Ga_Hf near the a-HfO2/a-InGa3Zn2O8 interface, layer: amorphous HfO2, distance from interface 1: 1.9 Å, bonded atoms: 6 O by HISS (remark: one site in one model; involves a charge at which the stack's own anions bond to each other; not converged with the cell's size; the same calculation in HSE06 missed its lab check) -> E(+1/-1) − EV, with EV of amorphous InGa3Zn2O8 2.32 eV